Calculations on the gas-phase reaction AuMe(thf) → AuMe + THF (thf: tetrahydrofuran) with PBE0-D3(BJ) yield a Au-O distance to the leaving ligand in the reactant of 2.212 Å, a total Wiberg-Mayer bond order to the leaving ligand of 0.16, a relaxed force constant of the bond that breaks of 92 N/m, a Bader charge on the leaving ligand in the reactant of 0.08 e and an electronic dissociation energy to unrelaxed fragments of 89 kJ/mol.